DFT-HSE06 gives Ca on Al's site next to Ge on Al's site in wurtzite AlN (P63mc) (charge +1, spin 1/2, about C1 symmetry, nucleus: Al with 4 N at 1.86 to 1.90 Å, 1.9 Å from the atom with the most spin, the lower in isotropic coupling's size of 2 such) a ²⁷Al nuclear quadrupole coupling constant (NQCC) of 6.43 MHz, a η of 0.72, a site spin magnetisation (Voronoi-cell integration) of -0.005 electrons, a s-orbital spin population in the atom's PAW sphere of -0.003 electrons, a spin-up minus spin-down p occupation in the atom's PAW sphere of -0.006 electrons and a d contribution to the site's PAW-sphere spin magnetisation of 0.003 electrons. r²SCAN on HSE06 geometries gives Sc_Al in α-Al2O3 (R-3c) (charge -1, spin 1/2, about C1 symmetry, nucleus: Al with 6 O at 1.84 to 2.00 Å, 2.85 Å from the atom with the most spin) a ²⁷Al nuclear quadrupole coupling constant (NQCC) of 2.29 MHz and a site spin magnetisation (Voronoi-cell integration) of 0.003 electrons.